RuCp2 adsorbed on hydroxylated bixbyite Y2O3(111), with 3.1 bridging OH per nm², coverage 0.52 per nm², intact | r2SCAN+rVV10 | shortest adsorbate–surface H–Y distance: 2.65 Å | largest change in Ru–C bond distance upon adsorption: 0.023 Å